According to r²SCAN+U, LiBaCeBr6 (P-31c) has a 5p-projected electron count per Ba site in the occupied bands of 6.0, a mean energy of the filled barium 5p states measured from the valence band edge of -12.54 eV, a 5d-projected electron count per Ce site in the occupied bands of 1.6, a 4f-projected electron count per Ce site in the occupied bands of 1.2, a mean energy of the filled cerium 4f states measured from the valence band edge of -0.13 eV and a 4p-projected electron count per Br site in the occupied bands of 5.6.